Calculated properties

Formula; Space group; Case; Method; Remark; Result
PtKGe3; I4mm; (001) surface; r2SCAN+rVV10; -; surface energy 0.79 J/m2
Ruddlesden–Popper SnCs2I2Cl2; I4/mmm; -; vdW-DF-cx; -; energy of formation -1.48 eV/atom
Zn2HgF6; P-31m; (10-11) surface, against: GaN; band alignment in G0W0 (on r2SCAN's bands); -; "ionisation energy by G0W0 10.48 eV; electron affinity by G0W0 5.00 eV; barrier for electrons from GaN by G0W0 -1.53 eV; barrier for holes from GaN by G0W0 3.46 eV; limiting barrier from GaN by G0W0 -1.53 eV"
4 um 4H-Al3GaN4 (dopant conc. 2E+15 cm-3); -; -; DFT (PBEsol); -; energy above the binaries 12.8 meV per atom
NbOBrF2; P2_1; -; r2SCAN+rVV10; -; computed least direct gap 1.54 eV
Al3Pd2Ac; Cmcm; (100) surface; RPBE; -; energy of CH4's fragments side by side in RPBE 0.22 eV
MoS3Cl; C2; -; r2SCAN+D4; -; net moment 0.00 μB/atom
MoS2 doped to 10^19.5 cm⁻³ with tantalum, grown at 925 °C in 10^−3.5 bar of hydrogen with the anion chemical potential a fraction 0.7 of the way from the anion-poor to the anion-rich limit, and subsequently annealed at 425 °C; -; -; VASP (PBEsol with hybrid band edges); hydrogen from H2 or its compound with the anion, whichever gives it the lower chemical potential; "log10 of the holes per cm³ 18.20; log10 of the solubility per cm³ 20.57; supersaturation -0.643 eV"
H|Ge1Si1|H at +1% strain with 15×10¹² electrons per cm²; -; -; DFT (r2SCAN); -; Stark shift of the gap 17 meV
TiGeSb; P4/nmm; (112) surface; DFT (r2SCAN); -; work function 4.53 eV
DyCa2Si3; Pnma; -; DFT (r2SCAN); 4f moments left out; net moment 0.00 μB/atom
SnMn2CrC; P4/mmm; -; DFT (r2SCAN); -; energy of formation -0.04 eV/atom